bare cubic TaN(100), distorted, MoCl5 adsorbed on a full inhibitor layer of butylphosphonic acid (bound by BuPO3H2 → PC4H10O3* + ½ H2; 5.2 per nm²), 1.54 nm² cell, gas at 10 Pa; transition-state theory on rev-vdW-DF2//r²SCAN+rVV10 (remark: not checked against measurements; each molecule is taken to wait as the bound ion; its electronic state is in doubt; the adsorbed precursor is ionized, so this holds only at about one per cell; the ideal slab's distortion is peculiar to this cell; with estimated vibrations); log10 of the equilibrium site occupancy (fraction of sites) by the intact molecule at 400 °C, neglecting reactions -2.0
clean Ru(0001), HfCl4 adsorbed on a full inhibitor layer of 1-hexene (bound by BuCHCH2 → C6H11* + ½ H2; 4.4 per nm²), less one molecule per cell,, cell footprint 1.57 nm², gas pressure set to 10 Pa; transition-state theory on optB88-vdW//r²SCAN+rVV10 (remark: not checked against measurements; it binds more strongly between the inhibitors; rates may be too high at low temperature; with estimated vibrations); log10 of the equilibrium site occupancy (fraction of sites) by the intact molecule at 250 °C, neglecting reactions -4.7
w-CoO(0001) with a bridging OH density of 5.7 × 10¹⁴ cm⁻² (Co native oxide model), H2O adsorbed on a full inhibitor layer of 3-hexyne (bound by hexyne + H* → C6H11*; 2.8 per nm²), cell footprint 1.40 nm², gas pressure set to 10 Pa; transition-state theory on HSE06-D3(BJ)//r²SCAN+rVV10 (remark: r2SCAN+rVV10 missed its lab check on layers' densities and losses; includes a rearrangement of the surface); log10 of the equilibrium site occupancy (fraction of sites) by the intact molecule at 250 °C, neglecting reactions -5.6
amorphous HfO2 slab terminated by 6.7 F per nm², tricarbonyl(trimethylenemethane)ruthenium adsorbed, cell footprint 1.19 nm², gas pressure set to 10 Pa; transition-state theory on r²SCAN+rVV10 (remark: not checked against measurements; one patch of a glass that a learned potential made; the slab has a lower form); log10 of the equilibrium site occupancy (fraction of sites) by the intact molecule at 250 °C, neglecting reactions -4.2
clean Mo(110), H2 adsorbed on a full inhibitor layer of N,N-dimethylaniline (bound by PhNMe2 → C8H10N* + ½ H2; 2.0 per nm²), cell footprint 1.54 nm², gas pressure set to 10 Pa; transition-state theory on optB88-vdW//r²SCAN+rVV10 (remark: r2SCAN+rVV10 missed its lab check on layers' densities and losses); log10 of the equilibrium site occupancy (fraction of sites) by the intact molecule at 250 °C, neglecting reactions -7.0
(110) face of tungsten with a half monolayer of atomic oxygen adsorbed in threefold hollow positions (2×1 periodicity), MoCl5 adsorbed on a full inhibitor layer of (dimethylamino)trimethylsilane (bound by SiMe3(NMe2) → SiC3H9* + C2H6N*; 1.2 per nm²), less one molecule per cell,, cell footprint 1.70 nm², gas pressure set to 10 Pa; transition-state theory on optB88-vdW//r²SCAN+rVV10 (remark: not checked against measurements; with estimated vibrations); log10 of the equilibrium site occupancy (fraction of sites) by the intact molecule at 400 °C, neglecting reactions 0.0
β-Si3N4(0001) with 6.0 OH and 6.0 NH per nm², carrying the product of O-H* + Ru(acac)2(CO)2 → O-Ru(acac)(CO)2* + Hacac, H2 adsorbed, cell footprint 1.50 nm², gas pressure set to 10 Pa; transition-state theory on rev-vdW-DF2//r²SCAN+rVV10 (remark: not checked against measurements; the precursor's own reaction is doubtful; the slab has a lower form); log10 of the equilibrium site occupancy (fraction of sites) by the intact molecule at 250 °C, neglecting reactions -8.2
(101) face of α-cristobalite (SiO2) bearing 4.9 OCH3 groups per square nanometer, MoOCl4 adsorbed, cell footprint 1.63 nm², gas pressure set to 10 Pa; transition-state theory on HSE06-D3(BJ)//r²SCAN+rVV10 (remark: not checked against measurements); log10 of the equilibrium site occupancy (fraction of sites) by the intact molecule at 250 °C, neglecting reactions -7.0
hydroxylated wurtzite ZnO(0001), with 5.6 bridging OH per nm², tricarbonyl(2,3-dimethylbutadiene)ruthenium adsorbed, 1.08 nm² cell, gas at 10 Pa; transition-state theory on optB88-vdW//r²SCAN+rVV10 (remark: not checked against measurements; a lower, reacted state exists; the polar slab has an unscreened field); log10 of the equilibrium site occupancy (fraction of sites) by the intact molecule at 250 °C, neglecting reactions -6.5
bare TiN(100), MoCl5 adsorbed on a full inhibitor layer of diethyl disulfide (bound by Et2S2 → 2 C2H5S*; 2.8 per nm²), 1.78 nm² cell, gas at 10 Pa; transition-state theory on rev-vdW-DF2//r²SCAN+rVV10 (remark: not checked against measurements; its electronic state is in doubt; the adsorbed precursor is ionized, so this holds only at about one per cell; with estimated vibrations); log10 of the equilibrium site occupancy (fraction of sites) by the intact molecule at 400 °C, neglecting reactions -5.1
a-InGaZnO4 with a surface OH coverage of 6.9 per nm², tricarbonyl(trimethylenemethane)ruthenium adsorbed on a full inhibitor layer of aniline (bound by aniline + OH* → C6H6N* + H2O; 4.3 per nm²), cell footprint 1.16 nm², gas pressure set to 10 Pa; transition-state theory on optB88-vdW//r²SCAN+rVV10 (remark: not checked against measurements; one patch of a glass that a learned potential made; the slab has a lower form; with estimated vibrations); log10 of the equilibrium site occupancy (fraction of sites) by the intact molecule at 250 °C, neglecting reactions -7.4
a-WO3 surface (4.1 OH nm⁻²) representing the native oxide of tungsten, H2O adsorbed on a full inhibitor layer of 3-hexyne (bound by hexyne + H* → C6H11*; 2.7 per nm²), cell footprint 1.46 nm², gas pressure set to 10 Pa; transition-state theory on HSE06-D3(BJ)//r²SCAN+rVV10 (remark: r2SCAN+rVV10 missed its lab check on layers' densities and losses; one patch of a glass that a learned potential made); log10 of the equilibrium site occupancy (fraction of sites) by the intact molecule at 250 °C, neglecting reactions -8.7